{"formula": "Cr2Rh5", "case": "(001)-cut slab, thickness ≈ 10 Å, indexed as {11-23} in the underlying hexagonal cell, Au substituted for the outermost Rh", "xc": "DFT (r2SCAN)", "remark": "doubtful", "net magnetic moment [μB per atom]": 0.60}
{"formula": "EuPd3", "case": "(111)-cut slab, thickness of about 7 Å, with substitution of the outermost Eu by Y", "xc": "hybrid DFT (HSE06)", "net magnetic moment [μB per atom]": 0.51}
{"formula": "VSnSSe3", "sg": "Pm, monoclinic", "xc": "r2SCAN+D3(BJ)", "net magnetic moment [μB per atom]": 0.17}
{"formula": "Ta4Co3Ru5Al4", "sg": "P-43m, cubic", "xc": "r2SCAN+SOC", "net magnetic moment [μB per atom]": 0.19}
{"formula": "Mn4Co8SnPb3", "sg": "Pm-3m", "xc": "r2SCAN+rVV10", "net magnetic moment [μB per atom]": 1.34}
{"formula": "Na2Li2IrO4", "sg": "C2/m, monoclinic", "xc": "r2SCAN+rVV10", "net magnetic moment [μB per atom]": 0.11}
{"formula": "Fe3PtNi2", "sg": "Cmmm", "case": "(100) surface, 5.4 Å film", "xc": "DFT-PBEsol", "net magnetic moment [μB per atom]": 1.74}
{"formula": "Ni5Si(010) slab", "sg": "Pmmn, orthorhombic", "case": "10.9 Å thick film", "xc": "DFT-PBEsol", "net magnetic moment [μB per atom]": 0.18}
{"formula": "CoGaGe", "sg": "P4/nmm, tetragonal", "xc": "DFT (r2SCAN)", "net magnetic moment [μB per atom]": 0.21}
{"formula": "Fe3Al(100) slab", "sg": "I4/mmm, tetragonal", "case": "10.0 Å thick film", "xc": "DFT-PBEsol", "net magnetic moment [μB per atom]": 1.56}
{"formula": "rhombohedral LaCrO3", "xc": "TASK", "remark": "not the ground state", "net magnetic moment [μB per atom]": 0.60}
{"formula": "SrFeO2Cl(100) slab", "sg": "C2/m, monoclinic", "case": "9.5 Å thick film", "xc": "hybrid DFT (HSE06)", "remark": "not the ground state", "net magnetic moment [μB per atom]": 0.80}